Q: What does PBEsol give for SrSc2HfO6 [R32]?
A: The CBM effective mass is 0.50 m_0.

Q: What does PBE give for InAuS3 [C2/c]?
A: The CBM effective mass is 0.64 m_0.

Q: What does PBEsol give for Ga5Al3N8 [P3m1] (+1% [1-100] uniaxial strain)?
A: The CBM effective mass is 0.22 m_0.

Q: What does revPBE+D3 give for Ga5AlAs6 [Cm] (+1.5% biaxial strain in the (001) plane)?
A: The CBM effective mass is 0.03 m_0.

Task: estimate the r²SCAN result for an atomically thin sheet of CdH2O2.
Answer: CBM effective mass 0.45 m_0

Q: What does PBE give for CdMgCl4 [I-4]?
A: The CBM effective mass is 0.57 m_0.

Q: What does PBEsol give for In2GaAlS5O [Cm]?
A: The CBM effective mass is 0.18 m_0.

Q: What does PBE give for Ba2BiTaO6 [Pmm2] (+3% uniaxial strain along [001], other dimensions held) (remark: doubtful: the k-points may have missed a band edge, or a crossing of bands)?
A: The CBM effective mass is 1.16 m_0.

Task: estimate the PBE result for BaPbZr2O6 [I-42m] (remark: doubtful).
Answer: CBM effective mass 0.46 m_0

Task: estimate the optB88-vdW result for WMo3S8 [Imm2] (remark: doubtful).
Answer: CBM effective mass 0.68 m_0

Q: What does PBE+D3(BJ) give for SbTaF8 [Cmmm] (remark: doubtful)?
A: The CBM effective mass is 1.26 m_0.

Q: What does PBE give for sulvanite Cu3NbS4 [P-43m]?
A: The CBM effective mass is 1.27 m_0.

Task: estimate the mBJ result for Ba2OCl2 [Cmmm].
Answer: CBM effective mass 0.72 m_0

Q: What does PBE give for SrBi2SnO6 [R32]?
A: The CBM effective mass is 0.63 m_0.

Q: What does PBEsol+D3 give for BeZn3S4 [P3m1]?
A: The CBM effective mass is 0.20 m_0.

Task: estimate the AM05 result for AlInO3 [R3c] (+1.6% biaxial strain in the (0001) plane).
Answer: CBM effective mass 0.27 m_0

Task: estimate the PBEsol result for MgNa2SnSe4 [C2/m] (remark: doubtful: the gap is so narrow that the bands may be inverted).
Answer: CBM effective mass 0.09 m_0

Q: What does r²SCAN give for YInN2 [Cm]?
A: The CBM effective mass is 0.20 m_0.

Task: estimate the LDA result for Cd2HfGeO6 [R3].
Answer: CBM effective mass 0.29 m_0

Task: estimate the PBEsol result for Cd3SSe2 [R3].
Answer: CBM effective mass 0.07 m_0

Q: What does PBE+D3(BJ) give for Cs2ZnSeSO6 [R-3m] (ordering with R-3m symmetry, 100% of pairs unlike)?
A: The CBM effective mass is 0.54 m_0.

Task: estimate the LDA result for GeBiSbS4 [R3m] (remark: doubtful: the gap is so narrow that the bands may be inverted).
Answer: CBM effective mass 0.16 m_0

Q: What does PBE give for Zr2HfSiO8 [Cmm2]?
A: The CBM effective mass is 0.97 m_0.

Q: What does r²SCAN give for Sn3Ge3N8 [R-3m]?
A: The CBM effective mass is 0.16 m_0.

Q: What does PBEsol give for a sheet of As4Se4BrClI2 (+2.25% uniaxial strain along a shortest lattice vector, other dimensions held) (remark: doubtful: the k-points may have missed a band edge, or a crossing of bands)?
A: The CBM effective mass is 0.24 m_0.

Q: What does PBEsol give for GaAlS3 [R-3] (remark: doubtful)?
A: The CBM effective mass is 0.15 m_0.

Task: estimate the PBE result for beta-bismuth(III) fluoride (remark: doubtful).
Answer: CBM effective mass 2.29 m_0

Task: estimate the r²SCAN result for Cd4S3Se [P3m1].
Answer: CBM effective mass 0.14 m_0

Q: What does SCAN give for lithium gallium disulfide [R-3m]?
A: The CBM effective mass is 0.45 m_0.

Q: What does PBEsol give for Zn2Cl3Br [P-6m2]?
A: The CBM effective mass is 0.22 m_0.

Q: What does r²SCAN give for Mg4CdO5 [R-3m]?
A: The CBM effective mass is 0.46 m_0.

Task: estimate the GFN1-xTB (tight binding) result for W4S3Se5 [Pm] (+1.2% shear strain between [010] and [001]) (remark: doubtful).
Answer: CBM effective mass 0.66 m_0